{"formula": "BiFe₂SbO₆", "sg": "Cm", "case": "(100) biaxial strain, ε = +1%", "xc": "SevenNet-0 (machine-learned potential)", "mean atomic volume [Å³/atom]": 14.5}